(101)-oriented alpha-cristobalite SiO$_2$ with 4.9 Q3 Si-OH surface sites per nm², band of the torsion of OH bonded to Si (mixed with the bend of OH bonded to Hf; one mode per cell) at the reacting site after the step O-HfI3* + H2O → O-HfI2(OH)* + HI (earlier: HfI4 binds at O-H and loses I as HI), cell covering 1.6 square nanometres
functional: r²SCAN+rVV10
remark: the product may have lower forms; less sure, as it couples to atoms that were held
contribution of the assigned motion to the band: 38 %